crystal	symmetry	system	theory	remark	pair binding energy for F_O′ + N_O′ → (F_O-N_O)′′ (> 0 is attractive) [eV]
Si2N2O	Cmc21	F on O's site next to N on O's site	PBE0	F_O–N_O(-2) has rearranged away from the named sites	-0.41